Computed values

Task: estimate the vdW-DF2 result for the (100) surface of Bi2O2Se (C2/c) (16.5 Å film) (remark: doubtful: it includes the strain energy of another functional's geometry).
Answer: surface energy per unit area 0.32 J m-2

Q: What does vdW-DF3-opt2 give for Sc$_2$Cu$_2$Bi (101) (P4/mbm, tetragonal) (10.0 Å thin film) (remark: doubtful: it includes the strain energy of another functional's geometry)?
A: The surface energy per unit area is 1.36 J m-2.

Q: What does r²SCAN+D3(BJ)-ATM give for Ti$_3$InS$_6$ (11-20) (R-3, rhombohedral) (11.6 Å thin film)?
A: The surface energy per unit area is 0.53 J m-2.

Q: What does PBEsol give for VRu$_3$ (111) (Pm-3m, cubic) (10.8 Å thin film)?
A: The surface energy per unit area is 2.58 J m-2.

Q: What does PET-OMat-S (machine-learned potential) give for Sr$_2$ZnAl$_3$ (010) (Cm, monoclinic) (7.0 Å thin film)?
A: The surface energy per unit area is 0.71 J m-2.

Task: estimate the r²SCAN+SOC result for VPt$_4$ (110) (I4/m, tetragonal) (13.0 Å thin film) (remark: doubtful: it includes the strain energy of another functional's geometry).
Answer: surface energy per unit area 2.36 J m-2

Q: What does LDA give for the (001) surface of CaMg4Pd2 (P42/mnm) (11.0 Å film) (remark: doubtful: it includes the strain energy of another functional's geometry)?
A: The surface energy per unit area is 1.02 J m-2.

Q: What does PET-OMat-S (machine-learned potential) give for zircon-type ScVO$_4$ (110) (12.0 Å thin film)?
A: The surface energy per unit area is 0.66 J m-2.

Task: estimate the WC result for HfWS$_4$ (100) (P2$_1$, monoclinic) (11.3 Å thin film) (remark: doubtful: it includes the strain energy of another functional's geometry).
Answer: surface energy per unit area 0.65 J m-2

Task: estimate the HSE06 result for the (010) surface of SrLaCuTe3 (P21/m) (8.7 Å film).
Answer: surface energy per unit area 0.50 J m-2

Task: estimate the r²SCAN+SOC result for the (11-20) surface of SrRhAs (P63/mmc) (8.3 Å film) (remark: doubtful: it includes the strain energy of another functional's geometry).
Answer: surface energy per unit area 0.97 J m-2

Q: What does r²SCAN give for the (10-10) surface of ZnCN2 (R-3m) (9.3 Å film)?
A: The surface energy per unit area is 0.94 J m-2.